{"compound": "gaseous Mn(EtCp)(OH)", "system": "name: (ethylcyclopentadienyl)(hydroxo)manganese", "method": "ωB97M-V//ωB97X-D3(BJ)", "remark": "spin-contaminated", "Mn 4s contribution to the orbital occupied by the extra electron at the optimized anion geometry [%]": 54, "Mn 3d contribution to the orbital occupied by the extra electron at the optimized anion geometry [%]": 21, "added-electron orbital character not attributable to occupied free-atom shells (geometry-optimized anion) [%]": 21, "root-mean-square radius of the excess electron's orbital at the optimized anion geometry [Å]": 2.5}